Simulation summary

tetragonal KMnP (#129)
functional: LAK
remark: not the ground state
calculated band gap: 0.0 eV

SC16 aluminium arsenide
functional: PET-OMAD-S (machine-learned potential)
shear modulus (Hill average): 38.28 GPa
Young's modulus (Hill average): 96.40 GPa
elastic constant C11: 113.7 GPa
elastic constant C12: 43.26 GPa
elastic constant C44: 40.46 GPa
Poisson's ratio (Hill average): 0.259
experimental value: AlAs (F-43m): shear modulus = 44 GPa, Young's modulus = 116 GPa; AlAs (zincblende, F-43m): Poisson's ratio = 0.26

SnSiGeO6 (P1), +2.4% biaxial strain in the (010) plane
functional: rigid-ion Morse (force field)
volume: 17 Å³/atom

trigonal PbSn2Se3 (#164), -4.5% [0001] uniaxial strain, lateral dimensions fixed
functional: SevenNet-l3i5 (machine-learned potential)
energy relative to the unstrained cell: 11.49 meV/atom
uniaxial stress, positive in tension: -2.895 GPa

hexagonal Cd3SeTe2 (#187)
functional: PBEsol
volume: 26 Å³/atom

AlInGa2P3As (Ima2)
functional: PBEsol
formation energy: -0.4 eV/atom

orthorhombic Li2CrGeO5 (#31)
functional: PBE+U
largest spin moment on one atom: 2.100 μB

rhombohedral AuAg2NiIn (#160)
functional: r2SCAN
formation energy: 0.1 eV/atom

monoclinic Co7Cu (#12), +0.5% [001] uniaxial strain
functional: PBEsol
density of states within about 0.2 eV of the Fermi level: 1.079 states/eV per atom
spin polarisation near the Fermi level: -71.76 %
largest spin moment on one atom: 1.670 μB
energy relative to the unstrained cell: 0.086 meV/atom
uniaxial stress, positive in tension: 0.847 GPa

cubic Na2RbBiI6 (#225)
functional: SevenNet-0 (machine-learned potential)
shear modulus (Hill average): 6.99 GPa
Young's modulus (Hill average): 18.87 GPa
elastic constant C11: 41.61 GPa
elastic constant C12: 10.61 GPa
elastic constant C44: 3.83 GPa
Poisson's ratio (Hill average): 0.350

orthorhombic Zr2Ni2ZnGe (#38), +2% [010] uniaxial strain
functional: PBE
magnetic moment: 0.2 μB/atom

CuCoGeO4 (Imma)
functional: PBE+U
largest spin moment on one atom: 2.530 μB

rhombohedral SnGeSeTe (#160), biaxially strained by +1% in the (11-20) plane
functional: PET-OMat-S (machine-learned potential)
volume: 29 Å³/atom

t-hafnium(IV) oxide
functional: GW (G0W0 from PBE)
calculated smallest direct gap: 6.191 eV
experimental value: HfO2 (phase not stated): smallest direct gap = 5.9 eV

tetragonal Sn5STe4 (#139)
functional: vdW-DF-C09
volume: 30 Å³/atom

ThNi2 (Fd-3m)
functional: r2SCAN
remark: without LO-TO splitting
highest zone-center phonon: 238 cm-1

Sn3Pb6Si (R3m)
functional: PET-OMAD-S (machine-learned potential)
lowest optical phonon at the zone centre (negative if imaginary): 14.66 cm⁻¹

monoclinic CSi3 (#5)
functional: GFN1-xTB (tight binding)
volume: 16 Å³/atom

Ti2CN (R-3m), at 2.5 GPa
functional: optB86b-vdW
density of states within about 0.2 eV of the Fermi level: 0.325 states/eV per atom
mean Fermi velocity: 6.083 10⁵ m/s

rhombohedral ZrTa2Nb2N5 (#166)
functional: vdW-DF-cx
density of states within about 0.2 eV of the Fermi level: 0.424 states/eV per atom

rhombohedral Sb2Se2Te (#166), +2% (0001) biaxial strain, out-of-plane dimension fixed
functional: r2SCAN+rVV10
energy relative to the unstrained cell: 7.468 meV/atom
mean in-plane stress, positive in tension: 2.025 GPa

rhombohedral GeTi3O8 (#160), biaxially strained by +3.6% in the (0001) plane
functional: rigid-ion Morse (force field)
energy relative to the unstrained cell: 28.50 meV/atom
mean in-plane stress, positive in tension: 5.516 GPa

tetragonal MnFeSn4 (#97)
functional: PBEsol
density of states within about 0.2 eV of the Fermi level: 0.623 states/eV per atom
spin polarisation near the Fermi level: -36.24 %
largest spin moment on one atom: 2.194 μB

Sn3C2Ge (P3m1)
functional: PBE+SOC
density of states within about 0.2 eV of the Fermi level: 0.226 states/eV per atom